Simulation summary

Calculations on a Zn atom (bonded to 4 O; 3.69 Å from the defect) at an O vacancy (charge +2; the missing O was bonded to 1 In, 1 Ga and 1 Zn; nearest metals In at 2.1 Å, Zn at 2.2 Å, Ga at 2.4 Å, Zn at 2.9 Å and Zn at 3.0 Å) in amorphous form of InGaZnO₄ with LAK on r2SCAN geometries (remark: such values missed their lab check; a learned potential made the glass; the sign means little, as η is near 1) yield a ⁶⁷Zn quadrupole coupling constant (C_Q) of 10.8 MHz.